Computed values

the abstraction reaction Al(CH$_{3}$)$_{2}$Cl + Br → Al(CH$_{2}$)(CH$_{3}$)Cl + HBr in the gas phase was studied in CCSD(T)//ωB97X-D3(BJ) (remark: the same calculation in ωB97M-V missed its lab check on activation energies; the saddle lies below the separated products; its basis overbinds saddles with such heavy atoms, so the barrier is probably too low), where its ΔH‡ (298 K, doublet path, vs. separated reactants) equals 30.1 kJ/mol.
Within CCSD(T)//ωB97X-D3(BJ), the gas-phase proton-transfer reaction WOF$_{4}$ + PH$_{3}$ → WO(PH$_{2}$)F$_{3}$ + HF (remark: the same calculation in ωB97M-V missed its lab check on activation energies; its basis overbinds saddles with such heavy atoms, so the barrier is probably too low) is found to have a singlet TS enthalpy relative to isolated reactants (T = 298 K) of 114.4 kJ/mol.
Within ωB97M-V//ωB97X-D3(BJ), the gas-phase oxidative addition Mo(EtCp)2 + NH3 → MoH(EtCp)2(NH2) (remark: this method missed its lab check on activation energies) is found to have a Δ‡H at 298 K (triplet PES, referenced to separated reactants) of 159.3 kJ/mol.
the gas-phase protolysis TaH2Cp2Cl + HCl → TaHCp2Cl2 + H2 was studied in r2SCAN-D4//ωB97X-D3(BJ) (remark: the same calculation in ωB97M-V missed its lab check on activation energies), where its singlet TS enthalpy relative to isolated reactants (T = 298 K) equals 44.2 kJ/mol.
the gas-phase proton-transfer reaction W(CH$_{3}$)$_{4}$(NH$_{2}$)$_{2}$ + NH$_{3}$ → W(CH$_{3}$)$_{3}$(NH$_{2}$)$_{3}$ + CH$_{4}$ was studied in PW6B95-D3(BJ)//ωB97X-D3(BJ) (remark: the same calculation in ωB97M-V missed its lab check on activation energies), where its singlet TS enthalpy relative to isolated reactants (T = 298 K) equals 59.0 kJ/mol.
the gas-phase silylation Sb(N(CH3)2)3 + SiH4 → Sb(N(CH3)2)2(SiH3) + HN(CH3)2 was studied in PW6B95-D3(BJ)//ωB97X-D3(BJ) (remark: not checked against measurements), where its singlet TS enthalpy relative to isolated reactants (T = 298 K) equals 113.5 kJ/mol.
Within PW6B95-D3(BJ)//ωB97X-D3(BJ), the gas-phase ligand-exchange reaction TaHCl$_{4}$ + SiH$_{4}$ → TaH$_{2}$Cl$_{3}$ + SiH$_{3}$Cl (remark: not checked against measurements) is found to have a singlet TS enthalpy relative to isolated reactants (T = 298 K) of 81.7 kJ/mol.
Within PBE0-D3(BJ)//ωB97X-D3(BJ), the gas-phase protolysis TiI4 + CH3SH → Ti(CH3S)I3 + HI (remark: the same calculation in ωB97M-V missed its lab check on activation energies) is found to have a singlet TS enthalpy relative to isolated reactants (T = 298 K) of 55.3 kJ/mol.
Within ωB97M-V//ωB97X-D3(BJ), the gas-phase silylation BBr3 + SiHCl3 → BBr2SiCl3 + HBr (remark: not checked against measurements) is found to have a singlet TS enthalpy relative to isolated reactants (T = 298 K) of 160.6 kJ/mol.
Within r2SCAN-D4//ωB97X-D3(BJ), the gas-phase abstraction RhH(CO)4 + NH2 → Rh(CO)4 + NH3 (remark: the same calculation in ωB97M-V missed its lab check on activation energies) is found to have a ΔH‡ (298 K, doublet path, vs. separated reactants) of -9.4 kJ/mol.
the homogeneous gas reaction in which RhCl3 and SiH2I2 swap ligands to yield RhCl2I and SiH2ClI was studied in PW6B95-D3(BJ)//ωB97X-D3(BJ) (remark: not checked against measurements; a ground state's spin is unsure; a lower saddle may exist), where its Δ‡H at 298 K (triplet PES, referenced to separated reactants) equals -48.9 kJ/mol.
Within r2SCAN-D4//ωB97X-D3(BJ), the gas-phase ligand exchange Rh(Me-amd)(CO)2 + Zn(C2H5)2 → Rh(C2H5)(CO)2 + Zn(Me-amd)(C2H5) (Me-amd: N,N'-dimethylacetamidinate) (remark: not checked against measurements; the saddle lies below the separated products) is found to have a singlet TS enthalpy relative to isolated reactants (T = 298 K) of -12.0 kJ/mol.
Within ωB97M-V//ωB97X-D3(BJ), the gas-phase protolysis W((CH3)3CN)2(N(CH3)2)2 + HCOOH → W((CH3)3CN)2(N(CH3)2)(HCOO) + HN(CH3)2 (remark: this method missed its lab check on activation energies; the saddle lies below the separated products; a lower saddle may exist) is found to have a singlet TS enthalpy relative to isolated reactants (T = 298 K) of -37.7 kJ/mol.
the gas-phase ligand-exchange reaction BHCl$_{2}$ + SiH$_{4}$ → BH$_{2}$Cl + SiH$_{3}$Cl was studied in PW6B95-D3(BJ)//ωB97X-D3(BJ) (remark: not checked against measurements), where its singlet TS enthalpy relative to isolated reactants (T = 298 K) equals 74.0 kJ/mol.
Within PBE0-D3(BJ)//ωB97X-D3(BJ), the gas-phase proton-transfer reaction GeCl$_{2}$(NH$_{2}$)$_{2}$ + NH$_{3}$ → GeCl(NH$_{2}$)$_{3}$ + HCl (remark: the same calculation in ωB97M-V missed its lab check on activation energies; the saddle lies below the separated products) is found to have a singlet TS enthalpy relative to isolated reactants (T = 298 K) of 10.8 kJ/mol.
Within PBE0-D3(BJ)//ωB97X-D3(BJ), the gas-phase abstraction Pt(acac)2 + O → Pt(CH3C(O)CHC(CH2)O)(acac) + OH (acac: acetylacetonate) (remark: the same calculation in ωB97M-V missed its lab check on activation energies) is found to have a Δ‡H at 298 K (triplet PES, referenced to separated reactants) of -3.0 kJ/mol.